Crystal & Symmetry & Case & Method & Remark & Result \\
\hline
Ga2AlB3N2P4 & Cm & - & HSE06 & - & minimum first-shell distance around Al 2.205 Å; longest Al–X distance (X = first-shell neighbor) 2.253 Å \\
NiAl4 & I4/mmm & - & PBEsol & without LO-TO splitting & maximum zone-center phonon frequency (no LO-TO splitting) 313 cm⁻¹ \\
TaRu2Sb & P4/mmm & with the lattice vectors of HfRu2Sb & WC & - & average DOS within approximately ±0.2 eV of the Fermi level 1.090 states/eV per atom; mean magnitude of the group velocity on the Fermi surface 3.115 10⁵ m/s \\
HfZr2VN4 & Pmmm & - & SevenNet-0 (machine-learned potential) & without LO-TO splitting & maximum zone-center phonon frequency (no LO-TO splitting) 533 cm⁻¹ \\
InAl2GaBAs5 & Cm & (001) plane strained biaxially by +1% & PBEsol & without LO-TO splitting & maximum zone-center phonon frequency (no LO-TO splitting) 584 cm⁻¹ \\
AuIrSe2 & R-3m & - & PET-OMat-S (machine-learned potential) & - & stiffness matrix element C44 14.40 GPa; polycrystalline Poisson's ratio ν (Hill average) 0.360; longitudinal wave velocity of the polycrystalline aggregate 3.629 km/s; transverse elastic wave velocity in the polycrystal 1.695 km/s; θD from elastic constants 199.8 K \\
Re2N & P63/mmc & - & HSEsol & - & average volume per atom 11.1 A^3/atom \\
Si5C & I-4m2 & - & GFN1-xTB (tight binding) & - & average volume per atom 17.9 A^3/atom \\
A15 Cr3Pt & - & - & LDA & - & average DOS within approximately ±0.2 eV of the Fermi level 1.505 states/eV per atom \\
YNi4Sn & Cmmm & - & HSE06 & - & enthalpy of formation -0.37 eV atom⁻¹ \\
La2BiO2 & I4/mmm & - & PBEsol & without LO-TO splitting & maximum zone-center phonon frequency (no LO-TO splitting) 434 cm⁻¹ \\
Hf4N & Cmmm & - & r²SCAN & - & enthalpy of formation -0.81 eV atom⁻¹ \\